Q: What does r²SCAN+rVV10 give for SiHCl3 on the fully Si–H terminated Si(111) surface (not dissociated, surface concentration 0.87E14 cm-2)?
A: The net atoms-in-molecules (Bader) charge on the adsorbate is -0.01 e and the E_vac(after adsorption) − E_vac(before adsorption) is -0.26 eV.

Q: What does rev-vdW-DF2 give for H2 on Si-terminated tetragonal MoSi2(112) at an initial Si adatom coverage of 16.9 × 10¹⁴ cm⁻² (lateral cell area: 1.24 nm²) (remark: the surface itself rearranges; the layer rearranges into a lower form than its reference; the layer has a lower arrangement that the search missed)?
A: The net QTAIM charge on the adsorbate is -0.02 e, the adsorption-induced work function shift Δφ is 0.00 eV and the wavenumber of the stiffest harmonic adsorbate mode is 4229 1/cm.